formula & system & functional & remark & result \\
\hline
bare TiSi$_{2}$ (C54) (001) & HfCl4 adsorbed on a full inhibitor layer of 3-hexyne (bound by hexyne → C6H9* + H*; 2.6 per nm²), less one molecule per cell,, 1.57 nm² cell & optB88-vdW//r²SCAN+rVV10 & not checked against measurements; the slab has a lower form & E$_{ads}$ of the molecule (negative = bound) -3.13 eV \\
amorphous HfOF$_{2}$ (a-HfOF$_{2}$) & reaction Hf(hfac)* + F* + Hhfac(g) → Hf(hfac)2* + HF(g) at a top Hf atom (originally bonded to 6 F), 1.39 nm² cell & RPBE//r²SCAN+rVV10 & not checked against measurements; a state may be metastable; crowded by its periodic images; one site of one small amorphous model & ΔE$_{uptake}$ of the ligand 0.99 eV \\
Cl-covered Mo(100) at a coverage of 20.2 Cl atoms/nm², starting from the clean surface & removal of one surface atom as MoCl4(g), 0.79 nm² cell & r²SCAN+rVV10 & not checked against measurements; a rebuilt layer, which a real surface needn't reach; an upper bound; its electronic state is in doubt; r2SCAN+rVV10's magnetism here may be an artefact & removal energy of the most easily removed site found, with surface species providing any ligands 1.29 eV \\
gas-phase dissociative ionization e⁻ + NHEt → MeCH=NH + H⁺ + 2 e⁻ & parent molecule: ethylaminyl radical & PBE0-D3(BJ)//ωB97X-D3(BJ) & not checked against measurements & minimum energy thermochemically required for the reaction at 0 K 14.85 eV \\
reaction IrO(MeCp)* → Ir(MeCp)* + O* on Ir(111) & - & harmonic transition-state theory on RPBE//rev-vdW-DF2 & - & log10(k$_{1}$/s⁻¹), forward step, T = 200 °C 13.0; log10(k$_{1}$/s⁻¹), forward step, T = 300 °C 13.1; log10(k$_{1}$/s⁻¹), forward step, T = 400 °C 13.1; base-10 logarithm of the per-site reverse rate constant in s⁻¹ at 300 °C and unit coverages 5.2 \\
encounter complex of Al(CH$_{3}$)$_{2}$Cl and SiH$_{2}$ preceding the gas-phase insertion that yields Al(SiH$_{2}$CH$_{3}$)(CH$_{3}$)Cl & singlet & PBE0-D3(BJ)//ωB97X-D3(BJ) & not checked against measurements & enthalpy relative to the separated reactants at 298 K -133.6 kJ mol⁻¹ \\
SiOH(ads) → OH(ads) + Si(ads) on the Ru(0001) surface & - & rev-vdW-DF2 & not checked against measurements & ΔE of reaction with adsorbates at infinite separation 0.78 eV \\
gas-phase reaction WO2I → WO2 + I & - & rev-vdW-DF2//PBE0-D3(BJ) & not checked against measurements & molar enthalpy of reaction at 298 K 318.8 kJ mol⁻¹ \\
O dangling bond (backed by one Si) near the interface of SiO2 on Si0.75Ge0.25(001) strained to Si & 5.3 Å into the amorphous SiO2 from interface 1, total charge 0, reaction: O-H + H′2 → O-H′ + HH′ & RPBE + transition-state theory with a kT/h prefactor & one path at one site in one model; the reactants have a lower arrangement; the same calculation in HSE06 missed its lab check & lg(k$_{f}$/s⁻¹), ZPE-corrected, at 125 °C -19.2; lg(k$_{f}$/s⁻¹), ZPE-corrected, at 400 °C -5.8 \\
H_i near the m-HfO$_{2}$(001)/a-SiO$_{2}$ interface & 6.3 Å into the amorphous SiO2 from interface 1, bonded to 1 O at charge +1, bonded to 1 Si at charge -1 & TASK & one site in one model; a metastable level in HSE06; the same calculation in HSE06 missed its lab check & ε(+1/0) − E$_{VBM}$ (monoclinic HfO$_{2}$) 3.89 eV \\
a-InGaZnO (In:Ga:Zn = 1:4:1) & In atom (bonded to 5 O at 2.03 to 2.26 Å), defect-free, quenched sample 1 & r²SCAN & such values missed their lab check, which had only other elements; a learned potential made the glass; the sign means little, as η is near 1 & ¹¹⁵In nuclear quadrupole coupling constant (C_Q) -241 MHz; quadrupole asymmetry parameter η 0.91 \\
cubic Laves phase LaPt$_{2}$ & r2SCAN structure & PBEsol + Boltzmann transport with a constant mean free path & the same calculation in r2SCAN missed its lab check & weak-field ordinary Hall coefficient at 295 K 18.7 ×10⁻¹⁰ m³/C \\